DFT-LDA predicts that SnSrO$_{2}$ [Cmc2$_{1}$] has an effective mass of electrons of 0.33 m_0.
As measured, unstrained AlP (F-43m) has a band gap of 2.49 eV. DFT-LDA gives 2H-AlP (-3.6% (11$\bar{2}$0) biaxial strain) a calculated band gap of 1.02 eV.
SevenNet-0 (machine-learned potential) predicts that BaCaF2Cl2 [P4mm] (-0.8% uniaxial strain along [001]) has a mean atomic volume of 20.8 A^3/atom.
DFT (PBE) predicts that Mo$_{2}$HfSi$_{2}$ [I4/mmm] has a ΔE$_{f}$ of -0.30 eV/atom.